Task: estimate the r2SCAN + Landauer transport result for the hcp Ru(0001) / one sheet of graphene / CsCl-type NiAl(110) junction (listed from the bottom up, matched at 15:18:8 surface cells, strained by up to 2.6%, each crystal's close-packed rows turned from the last one's by 18° then 19°, taking the sheet's zigzag rows) (remark: this method missed its lab check on sharp joins of pure metals; an idealized interface; a lower structure may exist).
Answer: specific resistance 6.44 fΩ m², mean electron reflection probability (incident from the lower Ru) 91.9 %, mean electron reflection probability (incident from the upper NiAl) 86.5 % and Landauer conductance per area 0.1385 ×10¹⁵ S/m²

Q: What does r2SCAN give for Sc at the Hf position adjacent to a H interstitial defect (Sc_{Hf}–H_{i}) in ordered Hf0.5Zr0.5O2 [Pc] (polar orthorhombic phase, Hf and Zr in alternate (001) planes, charge 0, C1 symmetry, local vibrational mode: the highest of 3, mainly a stretch of O-H)?
A: The anharmonic fundamental wavenumber (along this mode alone) is 3444 cm-1, the anharmonic first-overtone wavenumber is 6709 cm-1, the anharmonic fundamental wavenumber (with D in place of H) is 2539 cm-1, the anharmonic H/D wavenumber ratio is 1.356 and the anharmonic change of the wavenumber (from the harmonic one) is -4.8 %.

Q: What does r2SCAN+rVV10 give for an F atom (bonded to 2 Ru of the surface) of reacted CF2 (split into CF (on Ru) and F (on Ru)) on Ru(0001), with a quarter layer of O in hcp hollows (2×2) (coverage 0.99 per nm²) (remark: other products may be lower)?
A: The shortest bond length F-Ru (to the surface) is 2.08 Å, the longest bond length F-Ru (to the surface) is 2.22 Å and the height above the adsorbate-free surface's top heavy atom is 0.5 Å.

Task: estimate the r2SCAN on HSE06 geometries result for N at the O position adjacent to N at the O position (N_{O}–N_{O}) in α-Al2O3 [R-3c] (charge +1, spin 1/2, about C1 symmetry, nucleus: Al with 4 O at 1.76 to 2.22 Å and 2 N at 1.86 to 2.05 Å, 2.05 Å from the atom with the most spin) (remark: the isotropic part lacks core polarization).
Answer: isotropic ²⁷Al hyperfine coupling a -16.2 MHz and axial ²⁷Al hyperfine coupling b (A∥ = a + 2b) 3.60 MHz

Task: estimate the HSE06 on r2SCAN geometries result for an In atom (bonded to 5 O at 2.06 to 2.30 Å) in amorphous In-Ga-Zn-O (In:Ga:Zn = 4:2:3) (defect-free, melt-quenched sample 6) (remark: such values missed their lab check, which had only other elements; a learned potential made the glass).
Answer: quadrupole coupling C_Q of ¹¹⁵In 437 MHz

Q: What does rev-vdW-DF2 give for the CH2CHCH adsorbate on the Al/Rh-terminated RhAl(110) facet?
A: The net Bader charge on the adsorbate is -0.89 e, the work function change on adsorption (one adsorbate per 1.01 nm²) is -0.51 eV and the highest harmonic wavenumber of the adsorbate is 3018 cm-1.

Q: What does ωB97M(2)//PBE0-D3(BJ) give for the gas-phase reaction TiCl(NH2)3 → Ti(NH2)3 + Cl?
A: The bond dissociation enthalpy at 298 K is 443.4 kJ/mol.

Task: estimate the r2SCAN+rVV10 result for the reaction O-H* + SiHCl3 → O-SiHCl2* + HCl on amorphous Si2N2O with 1.7 NH2, 3.4 OH and 3.4 NH per nm² (1.18 nm² cell) (remark: this method missed its lab check on barriers; its edge-sharing tetrahedra may be unusually reactive; one patch of a glass that a learned potential made; the slab has a lower form).
Answer: transition-state energy (relative to the separated reactants) -0.21 eV

Task: estimate the transition-state theory on r2SCAN+rVV10 result for the reaction [C11H19O2]* + HfCl4 → Cl* + [C11H19O2]HfCl3* at a full inhibitor layer of 2,2,6,6-tetramethyl-3,5-heptanedione (enol) (bound by Hthd → C11H19O2* + ½ H2; 1.3 per nm²) on bare W(110) slab (1.48 nm² supercell, gas pressure 10 Pa) (remark: not checked against measurements; from a constrained structure, not a true saddle; the product can fall back, so it assumes a further step that takes 1 s; the top may be a constrained point on the way into the layer; with estimated vibrations).
Answer: log10 of the net rate per site in s⁻¹, ignoring competing reactions (150 °C) -16.1, log10 of the net rate per site in s⁻¹, ignoring competing reactions (250 °C) -15.7 and log10 of the net rate per site in s⁻¹, ignoring competing reactions (350 °C) -15.4

Task: estimate the HSE06-D3(BJ)//r2SCAN+rVV10 result for the reaction O-TaCl4* + H2O → O-TaCl3(OH)* + HCl (co-reactant's ligand exchange; following O-H* + TaCl5 → O-TaCl4* + HCl; the grafted Ta is bonded to one O and one OH of the surface) on α-cristobalite SiO2(101) surface with a single-silanol density of 4.9 nm⁻² (periodic surface cell, 1.63 nm²) (remark: r2SCAN+rVV10 missed its lab check on barriers; a lower path may exist).
Answer: activation barrier (from the adsorbed state) 1.01 eV, transition-state energy (relative to the separated reactants) -0.22 eV, reverse barrier (from the adsorbed products) 0.19 eV and overall barrier (largest rise from any state to a later one, desorption included) 1.26 eV

Task: estimate the PBEsol + Boltzmann transport with a constant mean free path result for CaGaN [P4/nmm] (r2SCAN structure) (remark: not checked against measurements).
Answer: transverse orbital magnetoresistance Δρ/ρ (averaged over three axes, with field times mean free path at 100 T nm) 0.41 %, transverse orbital magnetoresistance Δρ/ρ (averaged over three axes, with field times mean free path at 1000 T nm) 20 %, longitudinal orbital magnetoresistance Δρ/ρ (averaged over three axes, with field times mean free path at 100 T nm) 0.12 % and longitudinal orbital magnetoresistance Δρ/ρ (averaged over three axes, with field times mean free path at 1000 T nm) 3.9 %

Task: estimate the r2SCAN-D4//ωB97X-D3(BJ) result for dissociative electron capture by gaseous InFI2 to give InI2⁻ and atomic fluorine (remark: not checked against measurements).
Answer: thermochemical threshold energy at 0 K 1.23 eV

Task: estimate the r2SCAN+rVV10 result for hexagonal 4H-SrZrO3 (SG P31c, σij = 0) (remark: not checked against measurements; the 4H hexagonal cell's phonons weren't tested).
Answer: shortest lattice constant 5.882 Å, middle lattice constant 5.882 Å, longest lattice constant 10.087 Å, volume per formula unit 75.55 Å³ and largest displacement from an ideal site 0.99 Å

Q: What does B3LYP-D4/C-PCM give for the second intermediate in the aqueous cleavage of the Hf-O bond of Hf(OH)3-OHf(OH)3 (a cluster model of HfO2) by two HF (3 further explicit waters, etchant at 1 mol/L, its parts already together, a path on which the metal first binds the new group; at this point: with the bond whole and a new group other than water on the metal)?
A: The Hf-O distance (bond to the leaving group) is 2.170 Å.

Q: What does r2SCAN with semicore states give for an O atom (bonded to 3 Ga at 1.87 to 2.00 Å) in amorphous In-Ga-Zn oxide (In:Ga:Zn = 1:2:1) (defect-free, quenched sample 3) (remark: such values missed their lab check; a learned potential made the glass)?
A: The quadrupole coupling C_Q of ¹⁷O is 5.82 MHz.

Q: What does transition-state theory on PBEsol with r2SCAN+rVV10's prefactor give for one adsorbed In atom on the bare (110) surface of InP (remark: the same calculation in r2SCAN+rVV10 missed its lab check on barriers)?
A: The rate per path of hopping in the easiest direction (25 °C) is 8.5e+07 s⁻¹, the rate per path of hopping in the easiest direction (100 °C) is 5.9e+08 s⁻¹, the rate per path of hopping in the easiest direction (250 °C) is 5.4e+09 s⁻¹ and the rate per path of hopping in the easiest direction (400 °C) is 1.8e+10 s⁻¹.

Q: What does r2SCAN+rVV10 give for the etch step (*Ge)(*Si)(*SiH)SiF + HF(g) → (*Ge)(*Si)SiF2 + *SiH2 (HF breaking the Si-Si dimer bond; Ge in place of one of the site's Si neighbours) on Si(100)(2×1)-H, one H atop each dimer atom (1.18 nm^2 surface supercell)?
A: The zero-point correction to the activation barrier (from the adsorbed state) is -0.10 eV, the zero-point correction to the transition-state energy (relative to the separated reactants) is -0.03 eV, the zero-point correction to the adsorption energy before reaction is 0.07 eV and the zero-point correction to the reaction energy (from the separated reactants to the product) is 0.03 eV.

Task: estimate the HSE06 result for N on O's site in amorphous In-Ga oxide (In:Ga = 1:2) (at an O site originally bonded to Ga at 1.93 Å, Ga at 1.95 Å, Ga at 1.97 Å, In at 2.15 Å) (remark: a learned potential made the glass; not checked against measurements, and a related check on crystals missed; a single hole may be bound too weakly; one site in one model; may include the glass's own relaxation; includes a lasting rearrangement of the glass).
Answer: effective correlation energy U 0.14 eV

Q: What does r2SCAN give for an In atom (neighbours O at 2.09, 2.10, 2.13, 2.19 and 2.20 Å; nearest metal In at 3.00 Å) in amorphous In-Ga-Zn oxide (In:Ga:Zn = 5:1:6) (defect-free, quenched sample 1) (remark: not checked against measurements; a learned potential made the glass)?
A: The initial-state In 1s binding-energy shift (relative to its element's mean in the defect-free film) is 0.17 eV.

Q: What does RPBE give for the Mo adatom on bcc Mo(310) (ideal cut) (remark: the same calculation in r2SCAN missed its lab check)?
A: The migration barrier (along [001]) is 1.55 eV, the activation energy of diffusion, formation plus migration (along [001]) is 1.85 eV, the migration barrier (across [001]) is 2.21 eV and the activation energy of diffusion, formation plus migration (across [001]) is 2.51 eV.

Q: What does PBE0-D3(BJ) on r2SCAN+rVV10 geometries give for the reaction Si-O + HF → Si-F + H-O of one molecule with one Si-O bond in amorphous Si36F8O68 representing fluorosilicate glass (SiOF) with 7 at.% F (one bond picked for low TS energy, r = 1.62 Å, attacked Si coordination: 1 F + 3 O, leaving O coordination: 2 Si, angle at leaving atom: 122°) (remark: the glass is a bond-switching model; the attacked bond doesn't fully break)?
A: The computed gap of the cell at Γ (at the transition state) is 8.40 eV and the computed gap of the cell at Γ (in the product) is 8.39 eV.

Task: estimate the PBE0-D3(BJ) result for the gas-phase reaction InMe2(OtBu) → InMe2 + OtBu (remark: not checked against measurements).
Answer: bond dissociation enthalpy at 298 K 319.9 kJ/mol and reaction entropy at 298 K and 1 bar 182 J/(mol K)

Q: What does r2SCAN-D4//ωB97X-D3(BJ) give for dissociative electron attachment to gas-phase Ni(C2H4)(CO)2 producing Ni(C2H4)(CO)⁻ and CO (remark: not checked against measurements; the double hybrid and the other functionals disagree)?
A: The thermochemical threshold energy at 0 K is 1.33 eV.

Q: What does RPBE//rev-vdW-DF2 give for the reaction CH3C* → CH3* + C* on Si-terminated hexagonal MoSi2(10-11)?
A: The activation barrier from the adsorbed reactant is 1.99 eV.

Task: estimate the r2SCAN result for vanadium (V, which isn't a vacancy) on Si's site in α-Si3N4 [P31c] (on the 6c site with 4 N neighbours at a mean 1.74 Å).
Answer: distance from the V atom to its nearest neighbour, N (charge 0) 1.85 Å, displacement of the V atom from the lattice site (charge 0) 0.11 Å, distance from the V atom to its nearest neighbour, N (charge -1) 1.90 Å, displacement of the V atom from the lattice site (charge -1) 0.21 Å, distance from the V atom to its nearest neighbour, N (charge -2) 1.97 Å and displacement of the V atom from the lattice site (charge -2) 0.25 Å

Q: What does LAK + Boltzmann transport with a constant relaxation time give for FKNb4O5 [P4/mmm] (after r2SCAN structural relaxation) (remark: the same calculation in r2SCAN missed its lab check on Hall coefficients for a constant mean free path; a component's sign depends on the scattering that is assumed; so anisotropic that a polycrystal's value can lie far from the mean)?
A: The ordinary weak-field Hall coefficient at 295 K (negative if electron-like) (field along a) is -9.26 ×10⁻¹⁰ m³/C, the ordinary weak-field Hall coefficient at 295 K (negative if electron-like) (field along c) is 5.87 ×10⁻¹⁰ m³/C and the ordinary weak-field Hall coefficient at 295 K (negative if electron-like) (averaged over directions) is -4.22 ×10⁻¹⁰ m³/C.

Q: What does r2SCAN+rVV10 give for a 1T-PtSe2-monolayer-supported Cu4 cluster (unreacted on the surface) (remark: this method missed its lab check)?
A: The energy of the heaped or upright form less the flat-lying form is 0.15 eV.

Task: estimate the CCSD(T)//ωB97X-D3(BJ) result for the gas-phase dissociation ZnMeEt → ZnEt + CH3 (remark: not checked against measurements).
Answer: bond dissociation energy at 0 K 3.16 eV

Task: estimate the rev-vdW-DF2 result for InCl3 on unpassivated, bare Ir(111) (molecular adsorption, coverage 0.98 nm⁻²) (remark: at best metastable, as a reacted form is lower in r2SCAN+rVV10).
Answer: shortest bond from adsorbate In to surface Ir 2.59 Å

Q: What does HSE06 on r2SCAN geometries give for an O atom (neighbours Zn at 2.02 Å (which has 3 O), In at 2.19 Å (6 O), In at 2.22 Å (5 O), In at 2.24 Å (6 O); 3.19 Å from the defect) at interstitial H (charge -1; as H on metal; nearest metals Zn at 1.6 Å, Ga at 1.8 Å, In at 3.0 Å, Zn at 3.5 Å and In at 3.5 Å) in amorphous In-Ga-Zn oxide (In:Ga:Zn = 2:1:2) (remark: such values missed their lab check; a learned potential made the glass; usually not the lowest form at this charge; includes a lasting rearrangement of the glass)?
A: The quadrupole coupling C_Q of ¹⁷O is 2.00 MHz and the field-gradient asymmetry η is 0.79.

Task: estimate the PBE0-D3(BJ)//ωB97X-D3(BJ) result for the polar dissociation of an isolated SiHCl2Br molecule to SiHClBr⁺ and Cl⁻ by electron impact (remark: not checked against measurements).
Answer: thermochemical threshold energy at 0 K 8.84 eV

Q: What does PBEsol on r2SCAN geometries give for substitutional Sn on the In sublattice at an anti-phase boundary on (110) in AsIn [F-43m] (with an in-plane translation away from the ideal structure, q = +1) (remark: not checked against measurements; the reference site may not be converged)?
A: The segregation energy (on the site nearest the fault plane, negative if bound) is -0.237 eV.